Cd2Ge2As3P in C2 / DD-r2SCANH with spin-orbit coupling / computed band gap: 0.7 eV
MoTe2/SnS2 vdW heterojunction / r2SCAN+rVV10 with HSE06 band edges (remark: unreliable, as it has next to no gap; this method failed a lab check: barrier for holes) / hole barrier from the lower sheet into the upper: -2.25 eV
film of TaN(10-10) (P-62m) on Ba5Nb4O15(0001) / r2SCAN+rVV10 (remark: this method failed a lab check: work of separation) / work of separation: 2.92 J/m²
MoSe2(0001) covered by WSe2(0001), fit 2 / r2SCAN+rVV10 with HSE06 band edges / valence offset (film less substrate): 0.235 eV / conduction offset (film less substrate): 0.249 eV; vs measured: the interface of WSe2 with MoSe2: valence band offset 300 meV (WSe2's edge is the higher, monolayer heterobilayer, valence band edge at K, sub-micrometer ARPES)
Ag(111) on NaF(001) (rock salt structure) / r2SCAN+rVV10 / spacing: 3.03 Å
film of CaS(100) on FeSi2(110) / r2SCAN+rVV10 / work of separation: 0.773 J/m² / shortest distance across: 2.40 Å / interface dipole: -1.92 eV
film of monoclinic MoO2(010) on LiRhO2(10-14) / r2SCAN+rVV10 / shortest distance across: 1.84 Å / interface dipole: 1.82 eV
F-43m CdS(100) on I-4 Cu2ZnSnSe4(100) / r2SCAN+rVV10 with HSE06 band edges / valence offset (film less substrate): -1.21 eV / conduction offset (film less substrate): 0.132 eV; vs measured: the interface of CdS with Cu2ZnSnSe4: conduction band offset 0.6 eV (CdS's edge is the higher, spike type, approximate, interdiffused interface, depends on CdS deposition, depth-resolved UV photoemission)
film of Ag2BaS2(0001) on SiGe(110) / r2SCAN+rVV10 / work of separation: 0.966 J/m² / shortest distance across: 2.20 Å / interface dipole: -0.305 eV
film of NdGa2(10-12) on HoS(100) / r2SCAN+rVV10 / work of separation: 1.30 J/m² / shortest distance across: 2.63 Å / contact potential: 1.87 eV
Cu2O(111) covered by K3As(10-10), fit 2 / r2SCAN+rVV10 with HSE06 band edges / valence offset (film less substrate): -0.372 eV / conduction offset (film less substrate): -1.60 eV
film of Pt(100) on SrTiO3(100), fit 4 / r2SCAN+rVV10 / shortest distance across: 2.07 Å / interface dipole: 1.13 eV
Cmcm Hf3AlN(001) on P63/mmc ScAl3C3(0001) / r2SCAN+rVV10 (remark: this method failed a lab check: work of separation) / work of separation: 2.77 J/m²
a-ZrO2 covered by Hf3Lu / r2SCAN with HSE06 band edges (remark: a learned potential made the glass; doubtful) / hole barrier: 4.26 eV
VSe2–single-layer antimonene interface / r2SCAN+rVV10 / unrelaxed work of separation: 0.272 J/m² / spacing: 3.39 Å / work function of the contact: 5.19 eV / change of vacuum level on adding the sheet: -0.448 eV
film of Cu(111) on Mg2Sn(111) / r2SCAN+rVV10 / shortest distance across: 2.40 Å / interface dipole: 1.60 eV